formula	symmetry	method	lowest q = 0 optical phonon frequency ν_opt (minus sign if imaginary) [cm⁻¹]
Ge1 Ru2 Si1	P21	DFT (PBEsol)	135.6